Simulation summary

hexagonal SrPt3Cu2 in #191 by GGA-PBEsol -> bulk modulus 155 GPa
tetragonal Ba4H4At3I in #107 by GGA-PBEsol -> bulk modulus 27 GPa
monoclinic TaWGe2 in #6 by GGA-PBEsol -> bulk modulus 187 GPa
monoclinic TaTiMo2Si4 in #6 by PET-MAD-S 1.6 (machine-learned potential) -> bulk modulus 199 GPa
half-Heusler NbIrSn by DFT-LDA -> bulk modulus 199 GPa
triclinic ordered In2Si1.5Ge0.5O7 in #1 by MACE-MPA-0+D3(BJ) (machine-learned potential) -> bulk modulus 131 GPa
Ir2CuZn5 in I4/mmm by GGA-PBEsol -> bulk modulus 179 GPa
Au3Zn in P63/mmc by GGA-PBEsol -> bulk modulus 160 GPa
B4NP2As in Cm by MACE-MPA-0 (machine-learned potential) -> bulk modulus 175 GPa
SrHfSi2O7 in Cmcm by SevenNet-l3i5+D3(BJ) (machine-learned potential) -> bulk modulus 98 GPa
orthorhombic ordered In0.25Ga0.5Al0.25Sb0.75As0.25 in #38 by PET-MAD-S 1.6 (machine-learned potential) -> bulk modulus 50 GPa
tetragonal YTi2Ge2 in #139 by HSE -> bulk modulus 107 GPa